DFT results

formula	symmetry	system	theory	remark	surface formation energy [J/m²]
ScMn2Al5 intermetallic	I4/mmm	(100) face, slab thickness = 7.8 Å	r2SCAN	-	1.62
NbFr2SeBr5 (100)	I4mm	slab thickness = 3.8 Å	HSE06	-	0.09
Mo2IrCo	P4/mmm	(110) surface, 7.6 Å film	HSE06	doubtful: it includes the strain energy of another functional's geometry	3.37
Ti2NiAl intermetallic	I4/mmm	(100) face, slab thickness = 10.3 Å	HSEsol	doubtful: it includes the strain energy of another functional's geometry	2.06
Fr2Ni3Te4 (francium nickel telluride)	Fmmm	(110) face, slab thickness = 11.4 Å	r2SCAN	-	0.56
Ta6Nb	C2/m	(100) surface, 10.3 Å film	PBEsol	-	2.83
La2CoRhO6 (lanthanum cobalt rhodium oxide)	R-3	(11-20) face, slab thickness = 11.2 Å	r2SCAN+rVV10	doubtful: it includes the strain energy of another functional's geometry	1.42
Sc6AlN7	C2/m	(100) surface, 9.8 Å film	r2SCAN	-	1.97
Au3In3Sn2 intermetallic	Pmm2	(110) face, slab thickness = 7.1 Å	PET-MAD-S 1.6 (machine-learned potential)	-	0.38
HfRuSi (hafnium ruthenium silicide)	Pnma	(100) face, slab thickness = 9.5 Å	PBEsol	-	2.87
TaNbMoMn	F-43m	(110) surface, 11.0 Å film	SevenNet-0 (machine-learned potential)	-	2.49
CaNiSi2	Cmcm	(001) surface, 7.8 Å film	HSE06	doubtful: it includes the strain energy of another functional's geometry	1.32
MgNi2In4 intermetallic	R-3m	(10-11) face, slab thickness = 7.4 Å	LDA	doubtful: it includes the strain energy of another functional's geometry	1.00
Ru2Pt2NiAl5	P4/mmm	(110) surface, 8.6 Å film	HSE06	doubtful: it includes the strain energy of another functional's geometry	1.81
ordered In0.8Ga0.2As (100)	I-4	slab thickness = 9.5 Å	r2SCAN	-	0.87
ScTiTaO6	P42nm	(100) surface, 4.7 Å film	GAM	doubtful: it includes the strain energy of another functional's geometry	0.68
Nb2Ru3Al intermetallic	P4/mmm	(110) face, slab thickness = 6.6 Å	MS0	doubtful: it includes the strain energy of another functional's geometry	2.39
NbMnFeAl intermetallic	F-43m	(110) face, slab thickness = 10.4 Å	SevenNet-0 (machine-learned potential)	-	1.96
Cs4CrTe4 (cesium chromium telluride)	I-42m	(110) face, slab thickness = 5.3 Å	BEEF-vdW	doubtful: it includes the strain energy of another functional's geometry	0.24
Pd2AgSn4 intermetallic	R-3m	(10-11) face, slab thickness = 7.5 Å	r2SCAN+D3(BJ)	-	0.90
V3Mo	Cmcm	(110) surface, 14.6 Å film	r2SCAN	-	2.97
C14 Laves phase Re2Lu (10-10)	-	slab thickness = 9.2 Å	r2SCAN	-	2.46
FeIrPt6	I4/mmm	(100) surface, 9.6 Å film	LDA	doubtful: it includes the strain energy of another functional's geometry	2.90
Co2MoSi3 (cobalt molybdenum silicide)	R3m	(11-20) face, slab thickness = 9.5 Å	vdW-DF3-opt2	doubtful: it includes the strain energy of another functional's geometry	2.42